Simulation summary

r2SCAN predicts that In2BAs3(100) surface in Imm2 (7.8 Å film) has a calculated Eg of 0.8 eV.